Calculated properties

Calculations on Na2Al2SeS3 in Fmm2 with DFT (r2SCAN) yield an electronic permittivity of 4.42, a lowest optical vibration of 43 cm⁻¹, a highest vibration at Γ, with the longitudinal shift of 491 cm⁻¹ and a frequency of Na in step with its own copies of 119 cm⁻¹.

Calculations on Ba4Cl3H4I in P4mm with DFT (r2SCAN) yield an electronic permittivity of 3.58.

Calculations on Cs2O11Pb2Si4 in C2 with DFT (r2SCAN) yield an electronic permittivity of 2.84, a lowest optical vibration at Γ of 24 cm⁻¹ and a highest vibration at Γ, with the longitudinal shift of 1137 cm⁻¹.

Calculations on HfNiS2 in P3m1 with DFT (r2SCAN) yield an electronic permittivity of 18.99, a lowest optical vibration of 130 cm⁻¹, a highest vibration at Γ, with the longitudinal shift of 369 cm⁻¹, a largest principal refractive index of 4.56 and a mean Born charge of Ni of -1.50 e.